Compound  Symmetry  System  Functional  Remark  Result
HgBeS2  I-42d, No. 122  beryllium-site aluminum  r2SCAN with HSE06 band edges  -  (1+/0) level relative to the valence band maximum 2.48 eV; donor ionization energy (1+/0) 0.02 eV
BaZnPF  P4/nmm, No. 129  self-trapped hole (STH)  DFT-r2SCAN  no self-trapped carrier was found  trapping energy 0.00 eV
strontium hydroxide (Sr(OH)2)  Pnma, No. 62  strontium-site yttrium  r2SCAN with HSE06 band edges  -  zero-phonon line (ZPL) for hole capture at q = 0 5.66 eV; relaxation energy for hole capture in charge state 0 1.57 eV; average phonon energy for hole capture in charge state 0 111 meV; classical barrier for nonradiative hole capture in charge state 0 2.66 eV; PL band maximum ħω_max for radiative capture of a VBM hole in charge state 0 4.09 eV; emission FWHM at room temperature for hole capture in charge state 0 1.00 eV
Y2MoO3(SeO3)3  P-1, No. 2  oxygen-site chlorine, Wyckoff position 2i (0.21, 0.17, 0.95)  r2SCAN with HSE06 band edges  -  zero-phonon line (ZPL) for hole capture at q = 0 2.54 eV; relaxation energy for hole capture in charge state 0 0.78 eV; average phonon energy for hole capture in charge state 0 75 meV; lower bound to the Huang-Rhys S factor for hole capture at a centre in charge state 0 10.4; classical barrier for nonradiative hole capture in charge state 0 1.01 eV; PL band maximum ħω_max for radiative capture of a VBM hole in charge state 0 1.77 eV
Fe5Ge  P-3m1, No. 164  (10-11)-oriented surface, terminated by half a plane of Fe, with Fe2Ge beneath  DFT-r2SCAN  -  surface energy σ 2.28 J/m2
α-quartz SiO2  P3221  C on Si's site next to Sn on Si's site  DFT-HSE06  -  E_b (positive if bound) for Fermi level at the valence band maximum 0.57 eV; E_b (positive if bound) for Fermi level in the middle of the gap 0.55 eV; E_b (positive if bound) for neutral pair from neutral constituents 0.55 eV
UNi2Ge2  I4/mmm  (101) surface, ending in half a plane of U over Ni  DFT-r2SCAN  -  sphere-integrated magnetisation of the outermost uranium atoms 2.44 μB
half-Heusler HfCoSb  F-43m  Ge on Sb's site, in the growth that favours it most  r2SCAN with HSE06 band edges  -  defect formation enthalpy with the Fermi energy at midgap 0.18 eV
AlSb1−xAsx (x = 0.745)  F-43m, No. 216  substitutionally disordered alloy  r2SCAN+rVV10  -  average Al–Sb bond length 2.62 Å; average Al–As bond length 2.47 Å
AgNb3O8  Ibam  Cl on O's site, site 8j at 0.01 0.17 0  DFT-HSE06  further charges may be stable  (1+/0) level relative to the valence band maximum 2.65 eV; donor ionization energy (1+/0) 0.38 eV
Ba2Y2O5  C2/m, No. 12  oxygen-site fluorine, 2a position with (x, y, z) = (0, 0, 0)  DFT-HSE06  -  (1+/0) level relative to the valence band maximum 4.31 eV; donor ionization energy (1+/0) 0.04 eV
Ca2MgWO6  P21/c  Ca on Mg's site  r2SCAN with HSE06 band edges  further charges may be stable  ZPL (e⁻ capture at q = +1) 3.77 eV; Franck-Condon shift d_FC for capture of an electron by a center of charge +1 1.45 eV; avg. phonon energy (e⁻ capture at q = +1) 54 meV; lower bound on the Huang–Rhys factor S for electron capture in charge state +1 26.7; classical barrier for electron capture by multiphonon emission at a center of charge +1 0.92 eV; peak emission energy E_em for electron capture at charge +1 (if radiative) 2.32 eV
MnFeO(BO3)  Pnma, No. 62  (010)-oriented surface, terminated by half a plane of MnFeO(BO3), with MnFeO(BO3) beneath, from the bulk band edges  DFT-HSE06  -  IP 5.12 eV
CdZnS2  Pmc21  interstitial S, in the growth that favours it most  r2SCAN with HSE06 band edges  -  defect formation enthalpy with the Fermi energy at midgap 1.35 eV
yttrium scandate (YScO3)  Pnma, No. 62  scandium on the yttrium site, in the growth environment that most promotes this defect  r2SCAN with HSE06 band edges  further charges may be stable  energy of formation for net charge 0 with the electron chemical potential at the VBM 0.66 eV; energy of formation for net charge -1 with the electron chemical potential at the VBM 6.09 eV; energy of formation for net charge -2 with the electron chemical potential at the VBM 11.85 eV
defect chalcopyrite zinc indium selenide  -  (110)-oriented surface, terminated by half a plane of ZnIn, with Se beneath, from the bulk band edges  DFT-HSE06  -  IP 6.25 eV
Eu3Al2P4  C2/c, No. 15  (110)-oriented surface, Eu-terminated, with P beneath  DFT-r2SCAN  -  surface energy σ 0.91 J/m2
silver aluminium telluride (AgAlTe2)  I-42d, No. 122  self-trapped hole (STH)  r2SCAN+rVV10  no self-trapped carrier was found  trapping energy 0.00 eV
Zn2GaCr3Te8  R-3m, No. 166  (10-11)-oriented surface, terminated by half a plane of Cr, with Zn beneath  r2SCAN+rVV10  -  work function Φ 4.76 eV
CePtAl4Ge2  R-3m, No. 166  (10-14)-oriented surface, Al-terminated, with Al and Ge beneath  DFT-r2SCAN  -  sphere-integrated magnetisation of the outermost cerium atoms 1.04 μB
alpha-zinc diphosphide  -  phosphorus vacancy defect, 8b site (0.01, 0.02, 0.37)  DD-RSH-CAM  -  (1+/0) level relative to the valence band maximum 1.12 eV; donor ionization energy (1+/0) 1.03 eV; acceptor ionization energy (0/1-) 1.20 eV; (0/1-) level's depth below the conduction band minimum 0.96 eV
GaAl3N4  P-43m  N vacancy  r2SCAN with HSE06 band edges  -  ZPL (e⁻ capture at q = +2) 3.74 eV; Franck-Condon shift d_FC for capture of an electron by a center of charge +2 0.99 eV; avg. phonon energy (e⁻ capture at q = +2) 53 meV; lower bound on the Huang–Rhys factor S for electron capture in charge state +2 18.7; classical barrier for electron capture by multiphonon emission at a center of charge +2 1.92 eV; peak emission energy E_em for electron capture at charge +2 (if radiative) 2.75 eV
Ca3In2As4  Pnnm  In on As's site, site 4g at 0.23 0.83 0  r2SCAN+rVV10 with HSE06 band edges  -  number of unpaired electrons in the 0 charge state 0.00; number of unpaired electrons in the -1 charge state 1
Al3SbC3  R-3m, No. 166  substitutionally disordered alloy  DFT-r2SCAN  The cell didn't keep the structure that is given, since its atoms moved up to 1.8 Å from their sites and it was strained by 5%, so its values are those of a distorted form  atomic volume 13.5 Å³ per atom
Ruddlesden-Popper Sr2HfO4  I4/mmm, No. 139  strontium vacancy defect  r2SCAN with HSE06 band edges  further charges may be stable; The perfect crystal gains by a distortion that a defect or a carrier set off in another calculation, so it is probably unstable at 0 K, and these numbers are for the undistorted form  ZPL (e⁻ capture at q = -1) 4.12 eV; Franck-Condon shift d_FC for capture of an electron by a center of charge -1 1.40 eV; avg. phonon energy (e⁻ capture at q = -1) 43 meV; lower bound on the Huang–Rhys factor S for electron capture in charge state -1 32.3; classical barrier for electron capture by multiphonon emission at a center of charge -1 1.33 eV; peak emission energy E_em for electron capture at charge -1 (if radiative) 2.73 eV
Ti2In0.75Al0.25N  P6_3/mmc, No. 194  substitutionally disordered alloy  DFT-r2SCAN  -  average Ti–In bond length 2.95 Å; average Ti–Al bond length 2.91 Å; ⟨d_NN(In–In)⟩ 3.06 Å; average In–Al bond length 3.03 Å; ⟨d_NN(Al–Al)⟩ 2.98 Å
BaSn0.2Zr0.8(PO4)2  C2/m  random alloy  DFT-r2SCAN  -  energy of mixing 0.8 meV/atom; regular-solution interaction parameter 0.062 eV per shared site; density 3.95 g/cm3; unit-cell volume increase over the Vegard value -0.1 %
Zr4Ni2H9  P-1, No. 2  neutral hydrogen vacancy defect, 2i site at (0.37, 0.62, 0.38), H-rich conditions  DFT-r2SCAN  -  formation energy E_f 0.57 eV
SrHf(BO3)2  R-3, No. 148  (0001)-oriented surface, terminated by half a plane of Sr, with BO3 beneath, from the bulk band edges  DFT-r2SCAN  -  IP 4.98 eV
lead bromide iodide (PbIBr)  Pnma, No. 62  interstitial lead  r2SCAN+rVV10 with HSE06 band edges  further charges may be stable  (4+/3+) level relative to the valence band maximum 0.10 eV; (4+/3+) level's depth below the conduction band minimum 3.16 eV; (3+/2+) level relative to the valence band maximum 0.15 eV; (3+/2+) level's depth below the conduction band minimum 3.11 eV; (2+/0) level relative to the valence band maximum 2.20 eV; (2+/0) level's depth below the conduction band minimum 1.06 eV
CaRh2P2  I4/mmm, No. 139  (001)-oriented surface, terminated by half a plane of Ca, with P beneath  DFT-r2SCAN  -  work function Φ 2.52 eV
Sn4SbSe7  Cm, No. 8  -  r2SCAN+rVV10  -  atomic volume 26.9 Å³ per atom